Calculations on a neutral O interstitial defect in Sr₂Pd₃AgBi₄ (P-4m2, #115) (relative to the pure elements, supercell of 30 atoms) with MACE-MPA-0 (machine-learned potential) yield a formation enthalpy of -1.98 eV.